DFT results

With r2SCAN meta-GGA, we obtain for Pb2MnSbO8 (C2/m) a largest sphere-integrated spin magnetic moment of 3.26 μB.